| compound | space group | theory | average Bader volume of Pt [Å^3] | average Bader volume of Cu [Å^3] |
|---|---|---|---|---|
| Pt3Cu4 | Imm2 | DFT (r2SCAN) | 16.5 | 10.8 |